Calculated properties

Q: What does r2SCAN on HSE06 geometries give for Mg on Ga's site next to Mn on Ga's site in wurtzite GaN (P63mc) (charge +1, spin 1, about Cs symmetry, nucleus: Ga with 4 N at 1.93 to 2.02 Å, 3.2 Å from the atom with the most spin, mean of 2 alike) (remark: the isotropic part lacks core polarization; in a test radical the isotropic part was over 25% off the all-electron value)?
A: The isotropic hyperfine parameter a(⁶⁹Ga) is 27.8 MHz and the axial hyperfine coupling constant b of ⁶⁹Ga (with A∥ = a + 2b) is 2.42 MHz.